Relaxed structures from a DFT study of interstitial Li at the intrinsic stacking fault on (111) in InAs (F-43m)

They can include metastable forms, forms that only their symmetry keeps from distorting, and reference structures, such as a clean host or a free molecule. Many lattices were held, and may come from another functional. Learned potentials proposed many of the starting structures, and made any amorphous part.

A periodic cell with the fault and a point defect at one site (96 As, 96 In and 1 Li atoms, charge +1), relaxed in r2SCAN:
193
Lattice="13.0058 -7.5089 0 0 15.0178 0 0 0 28.3332" pbc="T T T"
As 6.51 -3.759 2.644
As 10.844 -3.758 2.644
As 0.005 -0.003 2.645
As 4.339 -0.004 2.639
As 8.677 -0.004 2.644
As 2.172 3.75 2.644
As 6.506 3.75 2.644
As 10.843 3.753 2.644
As 0.006 7.504 2.638
As 4.339 7.505 2.644
As 8.677 7.506 2.639
As 2.172 11.262 2.644
In 2.174 -1.252 3.522
In 6.507 -1.254 3.514
In 10.847 -1.255 3.52
In 0.005 2.5 3.52
In 4.339 2.497 3.521
In 8.675 2.5 3.517
In 2.171 6.253 3.521
In 6.51 6.255 3.514
In 10.843 6.256 3.522
In 0.005 10.006 3.514
In 4.34 10.009 3.517
In 8.678 10.006 3.521
As 2.177 -1.253 6.182
As 6.504 -1.254 6.172
As 10.85 -1.257 6.18
As 0.008 2.497 6.181
As 4.34 2.493 6.182
As 8.678 2.497 6.175
As 2.17 6.252 6.181
As 6.516 6.255 6.171
As 10.842 6.256 6.183
As 0.007 10 6.171
As 4.343 10.006 6.175
As 8.68 10.003 6.181
In 8.674 -2.506 7.031
In 4.346 5.003 7.031
In 0.007 12.505 7.031
In 10.85 -6.26 7.063
In 2.171 1.248 7.065
In 6.513 1.247 7.054
In 10.844 1.247 7.053
In 0.007 4.996 7.062
In 8.677 4.998 7.054
In 2.177 8.757 7.054
In 6.509 8.756 7.054
In 4.343 12.506 7.054
As 10.86 -6.257 9.732
As 4.338 -2.506 9.712
As 8.633 -2.483 9.693
As 6.505 1.247 9.712
As 10.847 1.239 9.711
As 2.163 1.253 9.735
As 0.008 4.985 9.731
As 4.389 5.027 9.693
As 8.684 5.003 9.712
As 2.174 8.747 9.712
As 6.518 8.757 9.712
As 0.008 12.454 9.693
In 10.776 -3.72 10.558
In 4.341 -0.005 10.602
In 8.675 0.011 10.606
In 6.528 3.743 10.606
In 10.833 3.736 10.607
In 2.247 3.791 10.561
In 0.007 7.499 10.601
In 4.348 7.521 10.607
In 8.683 7.505 10.601
In 2.189 11.244 10.606
In 6.495 11.252 10.607
In 0.009 14.927 10.562
Li 0.01 2.483 12.337
As 10.861 -3.771 13.263
As 0.005 0.007 13.268
As 4.364 -0.02 13.264
As 8.689 -0.006 13.267
As 2.158 3.741 13.266
As 6.503 3.736 13.267
As 10.837 3.758 13.269
As 0.005 7.53 13.263
As 4.329 7.503 13.268
As 8.652 7.489 13.263
As 6.515 11.246 13.268
As 2.182 11.267 13.267
In 8.662 -2.501 14.17
In 2.229 1.213 14.207
In 6.519 1.237 14.173
In 10.844 1.257 14.172
In 4.358 5.009 14.171
In 8.664 4.994 14.173
In 0.004 5.065 14.208
In 6.497 8.748 14.173
In 10.786 8.72 14.209
In 2.172 8.766 14.172
In 0.007 12.485 14.172
In 4.353 12.503 14.174
As 4.341 -2.506 16.828
As 8.676 -2.506 16.823
As 2.176 1.246 16.849
As 6.508 1.248 16.827
As 10.841 1.251 16.827
As 0.004 5.009 16.849
As 4.337 5.003 16.824
As 8.672 5.003 16.827
As 2.171 8.76 16.827
As 6.505 8.757 16.827
As 10.837 8.755 16.85
As 0.003 12.514 16.824
In 10.837 -3.753 17.721
In 4.35 -0.008 17.724
In 8.676 0 17.714
In 2.176 3.755 17.721
In 6.507 3.751 17.714
In 10.839 3.753 17.714
In 0.004 7.52 17.723
In 4.337 7.509 17.714
In 8.663 7.501 17.723
In 2.174 11.262 17.714
In 6.506 11.259 17.714
In 0.004 15.01 17.721
As 6.506 -3.755 20.363
As 10.84 -3.755 20.367
As 0.002 -0.002 20.368
As 4.339 -0.002 20.371
As 8.673 -0.002 20.363
As 2.171 3.754 20.368
As 6.505 3.753 20.364
As 10.841 3.753 20.363
As 0.002 7.509 20.369
As 4.338 7.507 20.363
As 8.672 7.507 20.37
As 2.17 11.263 20.363
In 8.673 2.502 21.248
In 4.338 10.011 21.248
In 8.671 -5.007 21.252
In 2.171 -1.254 21.252
In 6.507 -1.253 21.253
In 10.84 -1.251 21.252
In 0.003 2.502 21.25
In 4.339 2.502 21.252
In 2.171 6.258 21.251
In 6.504 6.255 21.252
In 10.84 6.255 21.252
In 0.003 10.013 21.252
As 8.673 -5.007 23.904
As 2.17 -1.253 23.904
As 6.506 -1.253 23.904
As 10.84 -1.252 23.904
As 0.002 2.502 23.902
As 4.337 2.502 23.904
As 8.673 2.502 23.901
As 2.17 6.256 23.903
As 6.505 6.256 23.904
As 10.841 6.256 23.904
As 0.002 10.012 23.904
As 4.338 10.011 23.901
In 10.841 -6.258 24.786
In 4.338 -2.505 24.786
In 8.674 -2.504 24.787
In 2.17 1.251 24.786
In 6.506 1.251 24.786
In 10.841 1.251 24.786
In 0.003 5.005 24.785
In 4.338 5.005 24.787
In 8.673 5.004 24.786
In 2.171 8.76 24.785
In 6.505 8.759 24.786
In 0.003 12.514 24.787
As 10.843 -6.258 27.44
As 4.339 -2.505 27.44
As 8.674 -2.505 27.441
As 6.507 1.25 27.44
As 2.17 1.251 27.44
As 10.841 1.251 27.44
As 0.003 5.004 27.439
As 4.338 5.004 27.441
As 8.673 5.004 27.44
As 2.171 8.761 27.44
As 6.505 8.759 27.44
As 0.003 12.514 27.441
In 6.507 -3.757 28.32
In 10.842 -3.756 28.321
In 0.004 -0.001 28.321
In 4.339 -0.001 28.316
In 8.675 -0.002 28.32
In 2.171 3.753 28.32
In 6.506 3.752 28.32
In 10.842 3.754 28.32
In 0.004 7.507 28.315
In 4.338 7.507 28.32
In 8.675 7.508 28.316
In 2.172 11.263 28.321

A periodic cell with the fault and a point defect at one site (96 As, 96 In and 1 Li atoms, charge +1), relaxed in r2SCAN:
193
Lattice="13.0058 -7.5089 0 0 15.0178 0 0 0 28.3332" pbc="T T T"
As 10.835 -3.753 2.647
As 8.674 -0.001 2.647
As 13.004 0.002 2.647
As 10.841 3.756 2.647
As 4.335 7.513 2.647
As 8.673 7.511 2.648
As 13.003 7.507 2.647
As 2.167 11.261 2.647
As 6.503 11.261 2.647
As 4.335 -0.004 2.655
As 2.164 3.757 2.655
As 6.506 3.756 2.656
In 8.671 -5.005 3.529
In 12.999 -5.008 3.519
In 6.509 -1.255 3.519
In 10.841 -1.252 3.529
In 4.335 2.503 3.506
In 8.677 2.501 3.519
In 2.167 6.265 3.519
In 6.504 6.265 3.519
In 10.836 6.257 3.529
In 0 10.012 3.528
In 4.336 10.015 3.528
In 2.162 13.762 3.519
As 8.67 -5.006 6.188
As 12.983 -4.998 6.178
As 6.507 -1.273 6.179
As 10.839 -1.252 6.188
As 4.333 2.502 6.204
As 8.691 2.51 6.179
As 2.151 6.272 6.179
As 6.52 6.272 6.179
As 10.837 6.257 6.188
As -0.001 10.012 6.187
As 4.335 10.013 6.187
As 2.163 13.743 6.178
In 2.111 1.219 7.032
In 6.555 1.221 7.033
In 4.335 5.067 7.033
In 8.68 -2.509 7.073
In 13.004 -2.501 7.072
In 10.848 1.246 7.073
In 8.673 5.007 7.072
In 12.996 5 7.073
In 2.167 8.771 7.073
In 6.503 8.771 7.073
In 10.827 8.755 7.073
In 4.336 12.512 7.072
Li 4.318 2.493 8.861
As 10.84 -6.247 9.727
As 8.656 -2.506 9.727
As 12.982 -2.492 9.725
As 2.171 1.252 9.73
As 6.491 1.255 9.728
As 10.83 1.261 9.727
As 4.333 4.992 9.728
As 8.691 5.017 9.725
As 2.158 8.748 9.726
As 6.507 8.748 9.727
As 0.01 12.511 9.727
As 4.333 12.486 9.724
In 10.825 -3.749 10.632
In 8.688 -0.013 10.633
In 12.993 0.005 10.631
In 10.848 3.759 10.632
In 4.333 7.53 10.633
In 8.679 7.514 10.632
In 12.98 7.494 10.635
In 2.166 11.248 10.632
In 6.501 11.248 10.632
In 4.333 -0.067 10.67
In 2.11 3.784 10.671
In 6.556 3.784 10.669
As 10.835 -3.754 13.286
As 0 0 13.285
As 4.334 -0.007 13.31
As 8.669 0 13.284
As 13.003 0 13.285
As 2.162 3.756 13.31
As 6.507 3.756 13.309
As 10.839 3.755 13.286
As 4.334 7.507 13.284
As 8.672 7.509 13.286
As 2.167 11.26 13.286
As 6.501 11.261 13.285
In 10.836 -6.255 14.178
In 8.667 -2.506 14.177
In 12.993 -2.497 14.186
In 2.161 1.248 14.184
In 6.507 1.248 14.184
In 10.838 1.254 14.177
In 4.334 5.011 14.184
In 8.68 5.012 14.186
In 2.163 8.759 14.177
In 6.505 8.759 14.177
In 0.001 12.512 14.178
In 4.334 12.501 14.187
As 10.839 -6.257 16.834
As 8.669 -2.502 16.833
As 13.004 -2.501 16.839
As 2.167 1.251 16.838
As 6.503 1.252 16.837
As 10.837 1.252 16.833
As 4.335 5.007 16.837
As 8.672 5.007 16.839
As 2.167 8.76 16.833
As 6.502 8.76 16.833
As 0.001 12.516 16.834
As 4.335 12.513 16.839
In 13.004 -7.509 17.72
In 6.504 -3.756 17.719
In 10.836 -3.754 17.719
In 4.335 -0.001 17.72
In 8.672 0 17.72
In 2.167 3.756 17.719
In 6.504 3.756 17.72
In 10.84 3.755 17.719
In -0.001 7.512 17.719
In 4.335 7.511 17.72
In 8.671 7.511 17.719
In 2.167 11.262 17.719
As 6.503 -3.754 20.37
As 10.838 -3.754 20.369
As -0.001 0 20.37
As 4.335 0.001 20.37
As 8.671 0.001 20.37
As 2.168 3.755 20.37
As 6.503 3.755 20.37
As 10.838 3.755 20.37
As 0 7.51 20.37
As 4.335 7.51 20.37
As 8.67 7.51 20.37
As 2.167 11.264 20.37
In 8.671 -5.005 21.253
In 2.168 -1.251 21.252
In 6.503 -1.251 21.252
In 10.839 -1.251 21.252
In 0 2.504 21.252
In 4.335 2.504 21.252
In 8.671 2.504 21.253
In 2.168 6.259 21.252
In 6.503 6.259 21.252
In 10.837 6.258 21.253
In 0 10.013 21.253
In 4.336 10.014 21.253
As 8.671 -5.005 23.907
As 2.168 -1.251 23.907
As 6.503 -1.25 23.907
As 10.84 -1.252 23.907
As 0 2.503 23.907
As 4.335 2.504 23.908
As 8.671 2.503 23.908
As 2.168 6.258 23.907
As 6.503 6.258 23.908
As 10.837 6.257 23.908
As 0 10.012 23.907
As 4.336 10.014 23.908
In 10.839 -6.257 24.787
In 4.336 -2.501 24.789
In 8.671 -2.502 24.787
In 2.168 1.252 24.788
In 6.503 1.253 24.788
In 10.839 1.252 24.787
In 0.002 5.006 24.789
In 4.336 5.007 24.788
In 8.67 5.006 24.79
In 2.169 8.761 24.787
In 6.503 8.762 24.787
In 0 12.515 24.787
As 10.838 -6.257 27.443
As 4.336 -2.501 27.447
As 8.671 -2.503 27.443
As 2.167 1.252 27.446
As 6.504 1.252 27.447
As 10.839 1.252 27.444
As 0.002 5.006 27.447
As 4.335 5.007 27.447
As 8.669 5.006 27.448
As 2.168 8.761 27.444
As 6.504 8.761 27.444
As 0 12.515 27.444
In 6.504 -3.754 28.322
In 10.838 -3.754 28.322
In -0.001 0 28.321
In 4.336 0.003 28.324
In 8.673 0 28.321
In 2.17 3.754 28.324
In 6.501 3.754 28.325
In 10.839 3.755 28.322
In 0.001 7.51 28.322
In 4.336 7.511 28.321
In 8.672 7.51 28.322
In 2.168 11.263 28.322

A periodic cell with the fault and a point defect at one site (96 As, 96 In and 1 Li atoms, charge +1), relaxed in r2SCAN:
193
Lattice="13.0058 -7.5089 0 0 15.0178 0 0 0 28.3332" pbc="T T T"
In 6.502 -3.754 0
In 10.839 -3.755 0
In -0.001 -0.001 0.001
In 4.335 -0.001 -0.001
In 8.67 -0.001 0.001
In 2.167 3.754 -0.001
In 6.503 3.754 -0.001
In 10.837 3.754 0
In 0 7.508 0
In 4.335 7.508 0.001
In 8.67 7.507 -0.001
In 2.168 11.264 0
As 6.5 -3.753 2.654
As 10.837 -3.755 2.654
As 4.333 0 2.654
As 8.669 0 2.656
As 13.004 -0.001 2.654
As 2.165 3.754 2.654
As 6.501 3.754 2.654
As 10.835 3.754 2.654
As 4.333 7.509 2.656
As 8.668 7.507 2.654
As 13.003 7.509 2.656
As 2.166 11.265 2.654
In 13.004 -5.006 3.536
In 2.166 -1.251 3.536
In 6.501 -1.251 3.536
In 10.837 -1.252 3.536
In 4.333 2.503 3.535
In 8.668 2.503 3.536
In 13.004 2.503 3.529
In 2.166 6.257 3.536
In 6.5 6.257 3.536
In 10.835 6.257 3.536
In 4.333 10.013 3.535
In 8.668 10.012 3.53
As 13.003 -5.007 6.194
As 2.165 -1.251 6.194
As 6.5 -1.251 6.193
As 10.837 -1.253 6.193
As 4.332 2.503 6.193
As 8.667 2.502 6.194
As 13.003 2.503 6.185
As 2.165 6.257 6.194
As 6.499 6.257 6.194
As 10.832 6.256 6.193
As 4.332 10.014 6.193
As 8.667 10.011 6.185
In 4.333 -2.501 7.073
In 8.668 -2.505 7.064
In 2.166 1.252 7.072
In 6.499 1.252 7.072
In 10.838 1.252 7.064
In -0.001 5.005 7.073
In 4.332 5.005 7.072
In 8.665 5.004 7.074
In 13.002 5.004 7.065
In 2.163 8.762 7.065
In 6.501 8.762 7.065
In 10.833 8.761 7.065
As 4.332 -2.5 9.733
As 8.668 -2.51 9.721
As 2.167 1.253 9.733
As 6.498 1.253 9.734
As 10.841 1.253 9.721
As -0.001 5.004 9.733
As 4.332 5.003 9.733
As 8.665 5.004 9.734
As 13.001 5 9.721
As 2.16 8.764 9.722
As 6.504 8.763 9.722
As 10.829 8.761 9.722
In 6.5 -3.754 10.609
In 10.836 -3.756 10.609
In 4.332 0.001 10.618
In 8.673 -0.004 10.582
In 13.004 -0.001 10.609
In 2.166 3.754 10.618
In 6.499 3.754 10.619
In 10.834 3.753 10.609
In 4.332 7.515 10.583
In 8.666 7.508 10.609
In 12.998 7.506 10.584
In 2.164 11.265 10.609
As 10.843 -3.757 13.275
As 6.5 -3.747 13.275
As 4.334 0.014 13.294
As 8.72 -0.029 13.252
As 2.179 3.748 13.294
As 6.487 3.746 13.297
As 10.83 3.753 13.275
As 0.004 7.505 13.275
As 8.664 7.505 13.275
As 12.957 7.482 13.254
As 4.334 7.568 13.252
As 2.166 11.27 13.275
In 2.094 1.21 14.119
In 6.577 1.206 14.117
In 4.332 5.095 14.117
In 4.333 -2.5 14.165
In 8.672 -2.521 14.168
In 10.854 1.257 14.168
In 0.001 5.004 14.164
In 8.665 5.004 14.164
In 13 4.989 14.167
In 2.152 8.773 14.168
In 6.515 8.773 14.168
In 10.82 8.766 14.167
Li 4.355 2.514 15.863
As 10.845 -6.247 16.827
As 8.66 -2.503 16.828
As 12.984 -2.489 16.825
As 2.188 1.263 16.822
As 6.492 1.26 16.823
As 10.834 1.263 16.828
As 4.337 4.992 16.823
As 8.695 5.021 16.825
As 2.162 8.752 16.828
As 6.51 8.752 16.828
As 0.011 12.516 16.827
As 4.335 12.49 16.826
In 10.829 -3.749 17.726
In 8.689 -0.009 17.726
In 12.997 0.007 17.727
In 10.85 3.761 17.727
In 4.337 7.529 17.725
In 8.682 7.517 17.727
In 12.994 7.502 17.723
In 2.167 11.253 17.727
In 6.504 11.253 17.727
In 4.339 -0.06 17.76
In 2.116 3.787 17.76
In 6.56 3.787 17.761
As 10.835 -3.753 20.373
As 0.008 0.003 20.369
As 4.336 -0.005 20.394
As 8.665 0.003 20.371
As 13.003 0.002 20.373
As 2.164 3.757 20.394
As 6.506 3.756 20.395
As 10.843 3.756 20.374
As 4.336 7.501 20.37
As 8.675 7.511 20.373
As 2.168 11.258 20.373
As 6.503 11.258 20.373
In 8.671 -5.006 21.265
In 12.996 -5.006 21.266
In 6.508 -1.261 21.266
In 10.836 -1.251 21.259
In 4.335 2.503 21.266
In 8.682 2.504 21.266
In 2.163 6.266 21.267
In 6.51 6.266 21.267
In 10.842 6.259 21.259
In 0 10.011 21.266
In 4.335 10.008 21.26
In 2.163 13.756 21.266
As 8.672 -5.007 23.913
As 6.505 -1.253 23.914
As 10.837 -1.251 23.909
As 0 2.502 23.913
As 4.336 2.502 23.914
As 8.673 2.501 23.914
As 2.168 6.258 23.914
As 6.504 6.258 23.914
As 10.842 6.258 23.909
As 0.001 10.011 23.914
As 4.336 10.008 23.91
As 2.167 13.764 23.914
In 10.838 -6.258 24.799
In 8.673 -2.504 24.799
In 2.167 1.25 24.798
In 6.505 1.25 24.797
In 10.84 1.25 24.8
In -0.001 5.006 24.796
In 4.336 5.007 24.798
In 8.674 5.006 24.795
In 2.168 8.761 24.8
In 6.504 8.761 24.8
In 0 12.513 24.8
In 4.336 12.512 24.795
As 4.335 -2.503 27.448
As 2.167 1.251 27.45
As 6.503 1.251 27.449
As -0.001 5.005 27.448
As 4.335 5.005 27.45
As 8.67 5.005 27.447
As 8.67 -2.504 27.451
As 10.838 1.25 27.451
As 2.167 8.76 27.451
As 6.502 8.76 27.451
As 10.837 8.759 27.451
As -0.001 12.514 27.451

A periodic cell with the fault and a point defect at one site (96 As, 96 In and 1 Li atoms, charge +1), relaxed in r2SCAN:
193
Lattice="13.0058 -7.5089 0 0 15.0178 0 0 0 28.3332" pbc="T T T"
As 0 0 2.649
As 8.669 0 2.65
As 4.334 7.508 2.65
As 6.502 -3.753 2.653
As 10.838 -3.756 2.653
As 4.334 0 2.653
As 2.167 3.754 2.653
As 6.502 3.754 2.653
As 10.836 3.753 2.653
As 0.001 7.508 2.653
As 8.668 7.508 2.653
As 2.166 11.264 2.653
In 8.67 -5.006 3.529
In 10.836 -1.251 3.525
In 2.166 -1.25 3.531
In 6.503 -1.25 3.531
In 0.001 2.501 3.531
In 4.334 2.503 3.529
In 8.668 2.501 3.531
In 2.169 6.257 3.532
In 6.5 6.257 3.531
In 10.839 6.258 3.526
In -0.001 10.011 3.529
In 4.335 10.01 3.526
As 2.164 -1.249 6.192
As 6.504 -1.248 6.192
As 10.831 -1.249 6.184
As 0 2.498 6.192
As 4.334 2.503 6.191
As 8.667 2.498 6.191
As 2.171 6.257 6.193
As 6.497 6.257 6.192
As 10.842 6.26 6.184
As -0.001 10.011 6.188
As 4.334 10.005 6.184
As 8.669 10.011 6.188
In 13.001 -2.502 7.042
In 8.672 5.007 7.042
In 4.334 12.511 7.043
In 8.67 -2.506 7.066
In 2.17 1.253 7.073
In 6.498 1.254 7.073
In 10.839 1.252 7.066
In 4.334 5.001 7.074
In 13.004 5.003 7.066
In 2.165 8.761 7.067
In 6.504 8.761 7.067
In 10.835 8.761 7.066
As 10.844 -6.255 9.724
As 8.663 -2.499 9.724
As 12.957 -2.475 9.704
As 2.179 1.259 9.742
As 6.489 1.26 9.742
As 10.83 1.254 9.724
As 4.334 4.989 9.744
As 8.718 5.034 9.703
As 2.168 8.754 9.725
As 6.5 8.753 9.725
As 0.004 12.519 9.724
As 4.334 12.463 9.704
In 10.82 -3.759 10.617
In 4.335 -0.08 10.57
In 0.003 0.002 10.613
In 8.665 0.002 10.613
In 13 0.018 10.617
In 10.855 3.749 10.617
In 2.093 3.796 10.569
In 6.577 3.797 10.569
In 4.334 7.504 10.614
In 8.674 7.527 10.617
In 2.154 11.252 10.618
In 6.514 11.251 10.617
Li 4.341 2.525 12.344
As 10.843 -3.764 13.278
As 6.508 -3.743 13.277
As 4.335 0.024 13.274
As 8.691 -0.012 13.275
As 2.182 3.749 13.275
As 6.49 3.75 13.276
As 10.833 3.744 13.278
As 0.011 7.512 13.278
As 4.334 7.537 13.275
As 8.658 7.512 13.278
As 12.983 7.497 13.274
As 2.161 11.276 13.278
In 8.68 -2.508 14.181
In 12.988 -2.492 14.179
In 2.111 1.223 14.219
In 6.557 1.223 14.22
In 10.847 1.245 14.181
In 8.688 5.018 14.18
In 12.994 5.001 14.181
In 4.335 5.073 14.222
In 2.167 8.775 14.182
In 6.501 8.774 14.182
In 10.827 8.755 14.181
In 4.335 12.501 14.178
As 4.335 -2.501 16.83
As 8.673 -2.504 16.835
As 10.84 1.249 16.835
As 0.002 5.004 16.831
As 8.669 5.004 16.832
As 13.003 5.005 16.835
As 2.168 8.763 16.835
As 6.502 8.763 16.836
As 10.836 8.758 16.835
As 2.163 1.248 16.86
As 6.508 1.248 16.861
As 4.335 5.011 16.862
In 6.505 -3.753 17.721
In 10.838 -3.758 17.721
In 4.336 -0.007 17.73
In 8.683 -0.008 17.732
In 2.162 3.756 17.73
In 6.509 3.756 17.731
In 10.839 3.751 17.721
In 0.003 7.51 17.721
In 4.335 7.523 17.732
In 8.668 7.51 17.721
In 12.994 7.502 17.732
In 2.165 11.265 17.721
As 6.502 -3.755 20.369
As 10.839 -3.755 20.37
As 4.335 -0.003 20.376
As 8.672 -0.002 20.378
As 2.166 3.754 20.376
As 6.504 3.754 20.377
As 10.837 3.753 20.37
As 0 7.507 20.37
As 4.335 7.51 20.378
As 8.67 7.506 20.37
As 13.004 7.507 20.377
As 2.168 11.263 20.369
In 8.67 -5.007 21.254
In 13.003 -5.007 21.259
In 6.504 -1.255 21.259
In 10.84 -1.254 21.259
In 4.335 2.502 21.257
In 8.673 2.501 21.26
In 2.167 6.258 21.259
In 6.504 6.258 21.259
In 10.836 6.255 21.259
In 0 10.011 21.254
In 4.335 10.013 21.259
In 2.166 13.763 21.259
As 6.503 -1.253 23.911
As 10.838 -1.253 23.911
As -0.001 2.502 23.91
As 4.335 2.502 23.909
As 8.671 2.501 23.911
As 2.167 6.256 23.911
As 6.503 6.256 23.911
As 10.837 6.256 23.91
As 0 10.01 23.906
As 4.335 10.011 23.911
As 8.67 10.011 23.906
As 2.167 13.765 23.91
In 4.335 -2.504 24.794
In 8.671 -2.505 24.793
In 2.167 1.25 24.792
In 6.503 1.25 24.792
In 10.839 1.25 24.793
In 0 5.004 24.794
In 4.335 5.005 24.792
In 8.67 5.004 24.794
In 2.167 8.76 24.793
In 6.503 8.76 24.792
In 10.837 8.759 24.792
In -0.001 12.513 24.792
As 4.335 -2.503 27.448
As 8.671 -2.504 27.447
As 2.167 1.251 27.447
As 6.502 1.251 27.447
As 10.838 1.25 27.448
As 0 5.005 27.448
As 4.335 5.005 27.447
As 8.67 5.005 27.448
As 2.167 8.76 27.447
As 6.502 8.761 27.447
As 10.837 8.759 27.447
As -0.001 12.513 27.447
In 6.503 -3.754 28.329
In 10.838 -3.756 28.329
In 0 -0.001 28.326
In 4.335 0 28.329
In 8.67 0 28.326
In 2.167 3.754 28.329
In 6.502 3.754 28.329
In 10.838 3.753 28.329
In 0.001 7.508 28.329
In 4.335 7.508 28.326
In 8.669 7.508 28.329
In 2.167 11.264 28.329

A periodic cell with the fault and a point defect at one site (96 As, 96 In and 1 Li atoms, charge +1), relaxed in r2SCAN:
193
Lattice="13.0058 -7.5089 0 0 15.0178 0 0 0 28.3332" pbc="T T T"
In 6.506 -3.754 -0.001
In 8.674 0.001 -0.001
In 10.839 3.755 -0.002
In 0.002 7.512 -0.001
In 4.338 7.512 -0.002
In 8.672 7.51 -0.002
As 6.506 -3.752 2.65
As 10.841 -3.752 2.648
As 0.003 0.003 2.648
As 4.338 0.003 2.648
As 8.673 0.002 2.65
As 2.17 3.757 2.648
As 6.505 3.757 2.648
As 10.84 3.757 2.65
As 0.002 7.512 2.65
As 4.337 7.512 2.65
As 8.673 7.511 2.65
As 2.17 11.266 2.648
In 8.674 -5.004 3.531
In 2.171 -1.249 3.53
In 6.505 -1.249 3.53
In 10.842 -1.249 3.531
In 0.003 2.506 3.53
In 4.338 2.506 3.53
In 8.673 2.506 3.531
In 2.17 6.26 3.53
In 6.505 6.26 3.531
In 10.841 6.26 3.53
In 0.003 10.016 3.531
In 4.338 10.015 3.531
As 8.675 -5.004 6.185
As 2.171 -1.248 6.185
As 6.506 -1.248 6.184
As 10.842 -1.249 6.185
As 0.003 2.506 6.185
As 4.338 2.506 6.185
As 8.673 2.506 6.185
As 2.171 6.26 6.184
As 6.505 6.26 6.185
As 10.842 6.261 6.184
As 0.003 10.016 6.185
As 4.338 10.016 6.185
In 10.842 -6.255 7.065
In 4.339 -2.499 7.064
In 8.674 -2.5 7.061
In 2.171 1.255 7.063
In 6.506 1.254 7.064
In 10.842 1.255 7.061
In 0.005 5.009 7.064
In 4.338 5.009 7.064
In 8.674 5.009 7.061
In 2.171 8.764 7.06
In 6.506 8.764 7.061
In 0.003 12.519 7.064
As 10.846 -6.253 9.721
As 4.343 -2.496 9.72
As 8.677 -2.497 9.715
As 2.174 1.257 9.72
As 6.509 1.256 9.72
As 10.845 1.257 9.715
As 0.008 5.012 9.72
As 4.341 5.012 9.72
As 8.678 5.012 9.715
As 2.175 8.766 9.715
As 6.51 8.766 9.715
As 0.006 12.522 9.72
In 6.512 -3.75 10.597
In 10.845 -3.748 10.596
In 0.008 0.006 10.604
In 4.341 0.007 10.603
In 8.679 0.005 10.597
In 2.175 3.759 10.603
In 6.511 3.761 10.596
In 10.844 3.759 10.599
In 0.007 7.516 10.597
In 4.343 7.517 10.598
In 8.677 7.514 10.599
In 2.175 11.268 10.596
As 6.513 -3.753 13.262
As 10.842 -3.747 13.262
As 0.002 0.002 13.275
As 4.346 0.002 13.274
As 8.68 0.002 13.262
As 2.174 3.763 13.275
As 6.513 3.761 13.261
As 10.842 3.757 13.264
As 0.007 7.517 13.263
As 4.342 7.517 13.263
As 8.675 7.512 13.264
As 2.175 11.264 13.261
In 10.837 -6.248 14.14
In 4.343 -2.508 14.139
In 8.675 -2.498 14.149
In 2.173 1.255 14.126
In 6.517 1.26 14.138
In 10.844 1.255 14.149
In -0.001 5.016 14.14
In 4.349 5.015 14.138
In 8.678 5.011 14.149
In 2.174 8.763 14.149
In 6.509 8.764 14.149
In 0.006 12.51 14.14
As 10.823 -6.246 16.807
As 8.676 -2.501 16.815
As 12.994 -2.486 16.807
As 2.174 1.252 16.831
As 6.531 1.263 16.805
As 10.844 1.254 16.815
As 4.359 5.023 16.805
As 8.676 5.008 16.815
As 2.173 8.764 16.815
As 6.509 8.762 16.815
As 0.003 12.495 16.807
As 4.345 12.493 16.806
In 6.519 -3.759 17.701
In 10.841 -3.749 17.701
In 4.398 -0.03 17.656
In 8.686 -0.003 17.7
In 2.174 3.817 17.657
In 6.512 3.759 17.7
In 10.835 3.751 17.7
In 0.006 7.522 17.701
In 4.341 7.522 17.7
In 8.668 7.506 17.7
In 12.958 7.481 17.658
In 2.174 11.262 17.701
Li 2.185 1.242 19.487
As 10.822 -3.739 20.354
As 0.015 0.005 20.355
As 4.337 0.003 20.356
As 8.673 0.012 20.355
As 2.175 3.745 20.353
As 6.533 3.77 20.353
As 10.856 3.755 20.355
As 0 7.502 20.356
As 4.348 7.5 20.355
As 8.683 7.52 20.355
As 2.175 11.237 20.354
As 6.499 11.263 20.356
In 8.667 -5 21.257
In 12.958 -4.973 21.289
In 6.533 -1.264 21.26
In 10.835 -1.242 21.257
In 4.398 2.535 21.289
In 8.689 2.51 21.257
In 10.825 6.247 21.259
In 2.174 6.282 21.258
In 6.52 6.267 21.257
In 0.005 10.001 21.257
In 4.344 10 21.257
In 2.175 13.702 21.292
As 8.671 -5.003 23.905
As 2.173 -1.255 23.926
As 6.502 -1.247 23.906
As 10.838 -1.248 23.905
As 0 2.507 23.923
As 4.344 2.507 23.924
As 8.678 2.506 23.905
As 2.171 6.252 23.905
As 6.51 6.261 23.905
As 10.848 6.262 23.905
As 0.004 10.009 23.905
As 4.339 10.008 23.905
In 10.833 -6.255 24.799
In 8.673 -2.501 24.793
In 13.004 -2.493 24.799
In 2.172 1.254 24.795
In 6.517 1.254 24.799
In 10.842 1.253 24.797
In 4.345 5.016 24.799
In 8.676 5.008 24.793
In 2.171 8.76 24.793
In 6.507 8.762 24.797
In 0 12.507 24.799
In 4.345 12.506 24.8
As 10.839 -6.256 27.447
As 4.338 -2.503 27.448
As 8.671 -2.501 27.443
As 2.17 1.253 27.444
As 6.506 1.253 27.447
As 10.84 1.253 27.446
As 0.002 5.009 27.447
As 4.338 5.008 27.447
As 8.674 5.009 27.443
As 2.169 8.76 27.443
As 6.505 8.762 27.446
As 0.001 12.515 27.447
In 10.839 -3.752 28.329
In 0.002 0.001 28.329
In 4.338 0.001 28.33
In 2.17 3.757 28.33
In 6.507 3.757 28.329
In 2.17 11.263 28.329
